First-principles data

Task: estimate the GGA-PBEsol result for the neutral point defect V_Si (4-fold site) in ZrCuSi₂ [P4/nmm] (32-atom supercell).
Answer: mean outward shift of the defect site's first shell of neighbours -0.074 Å and largest shift of a host atom 0.074 Å

Q: What does GGA-PBEsol give for Re₂SbS₂ [P2₁/m]?
A: The energy of formation is -0.2 eV per atom.

Task: estimate the GGA-PBE result for BiSbCr₂O₆ [R3] (remark: doubtful: the gap is so narrow that the bands may be inverted).
Answer: hole mass (harmonic mean over directions) 0.560 m_e

Q: What does HSE06@PBE give for the (001) surface of cerussite (PbCO3) [Pnma] (12.8 Å film)?
A: The calculated band gap is 5.0 eV.
Experiment gives bulk PbCO3 (Pnma) a band gap of 4.4 eV.

Q: What does HSE06@PBE give for InGaAlSb3 [Imm2]?
A: The calculated smallest direct gap is 0.876 eV.

Q: What does LDA (VWN) give for the (110) surface of FeCoB [Fmmm] (7.1 Å film)?
A: The calculated band gap is 0.0 eV.

Q: What does GGA-PBEsol give for Nb₃CN₂ [P6̄m2]?
A: The lattice constant a is 2.964 Å and the lattice constant c is 8.541 Å.

Task: estimate the GGA-PBEsol result for CoAgAl [P3m1] (remark: doubtful: it includes the strain energy of another functional's geometry).
Answer: energy of formation 0.1 eV per atom